| crystal | system | method | remark | ¹⁷O Fermi contact term [MHz] | smallest-magnitude principal value of the ¹⁷O hyperfine tensor [MHz] | ¹⁷O hyperfine tensor eigenvalue of second-largest magnitude [MHz] | ¹⁷O HFC tensor principal value of greatest magnitude [MHz] |
|---|---|---|---|---|---|---|---|
| amorphous InGaZnO4 of low density (4.75 g/cm³) | O atom (neighbours Ga at 1.84 Å (which has 4 O), In at 2.17 Å (6 O), In at 2.19 Å (3 O); 2.91 Å from the defect) at an O vacancy holding one H (charge 0; as H on metal; the missing O was bonded to 2 In and 1 Zn; nearest metals In at 2.1 Å, Zn at 2.2 Å, In at 2.4 Å, Ga at 3.1 Å and Ga at 3.8 Å) | LAK on r2SCAN geometries | not checked against measurements; a learned potential made the glass; it may ionize in a larger cell; this form is never the stable one in HSE06 | -120 | -112 | -113 | -135 |
| amorphous Ga-Zn oxide (Ga:Zn = 1:5) | O atom (neighbours Ga at 1.85 Å (which has 4 O), Zn at 1.91 Å (3 O), Zn at 1.99 Å (4 O); 3.46 Å from the defect) at an O vacancy holding one H (charge 0; as H on metal; the missing O was bonded to 4 Zn; nearest metals Zn at 1.9 Å, Zn at 1.9 Å, Zn at 2.2 Å, Zn at 2.7 Å and Zn at 2.9 Å) | DFT (r2SCAN) | not checked against measurements; a learned potential made the glass; it may ionize in a larger cell; this form is never the stable one in HSE06 | -82.0 | -68.0 | -68.0 | -111 |
| a-InZnO (In:Zn = 1:5) | O atom (neighbours Zn at 2.00 Å (which has 4 O), Zn at 2.00 Å (4 O), Zn at 2.06 Å (4 O), Zn at 2.08 Å (3 O), Zn at 2.20 Å (4 O); 4.05 Å from the defect) at an O vacancy holding one H (charge 0; as H on metal; the missing O was bonded to 1 In and 3 Zn; nearest metals Zn at 1.7 Å, Zn at 2.0 Å, Zn at 2.2 Å, In at 2.7 Å and Zn at 3.2 Å) | DFT (r2SCAN) | not checked against measurements; a learned potential made the glass | -43.8 | -27.6 | -27.7 | -76.0 |
| amorphous In-Zn oxide (In:Zn = 2:1) | O atom (neighbours In at 2.13 Å (which has 6 O), In at 2.18 Å (5 O), In at 2.19 Å (6 O), In at 2.23 Å (4 O); 2.61 Å from the defect) at an O vacancy with one H 3.1 Å away (charge 0; as H on metal; the missing O was bonded to 3 In and 1 Zn; the metals nearest to the vacant site are In at 1.8 Å, In at 2.2 Å, In at 2.2 Å, In at 3.4 Å and In at 3.5 Å) | DFT (r2SCAN) | not checked against measurements; a learned potential made the glass; the structure isn't a minimum in HSE06; this form is never the stable one in HSE06 | -22.3 | -13.5 | -14.0 | -39.3 |